Simulation summary

compound, case, theory, remark, result
O vacancy with added H near the amorphous HfO₂/amorphous InGaZnO₄ interface, "1.1 Å deep in a-HfO₂, measured from interface 1", hybrid DFT (HSE06), one site in one model; a nearby site is lower; a lower state of another sort isn't counted; a lower structure may be missing; the passivant doesn't stay bonded at the defect; includes a wider rearrangement of the stack; not checked against measurements, "passivation reaction energy at the midgap Fermi level of amorphous InGaZnO₄, chemical potential set by H₂ molecules (negative if exothermic) -4.31 eV"
an O vacancy with added 2 H near the interface of amorphous Al2O3 on amorphous InGaZnO4, 2.0 Å into the amorphous Al2O3 from interface 1, HISS, one site in one model; a lower structure may be missing; the passivant doesn't stay bonded at the defect; includes a wider rearrangement of the stack; an unsure charge correction; its depth differs with its charge; not checked against measurements, "passivation reaction energy at the midgap Fermi level of amorphous InGaZnO₄, chemical potential set by H₂ molecules (negative if exothermic) -3.36 eV"
O dangling bond (backed by one Si) with added H near the interface of SiO2 on Si(110), "5.8 Å deep in a-SiO₂, measured from interface 1", HISS, one site in one model; a lower structure may be missing; the same calculation in HSE06 missed its lab check, "passivation reaction energy referenced to molecular H₂ (E_F at Si mid-gap, negative = exothermic) -2.40 eV"
"O-deficient site (V_O) with 2 H added, close to the a-HfO₂/a-SiO₂ interface", "0.3 Å deep in a-HfO₂, measured from interface 1", DFT (r2SCAN), one site in one model; a lower structure may be missing; not checked against measurements, "passivation reaction energy at the midgap Fermi level of amorphous HfO₂, chemical potential set by H₂ molecules (negative if exothermic) -0.33 eV"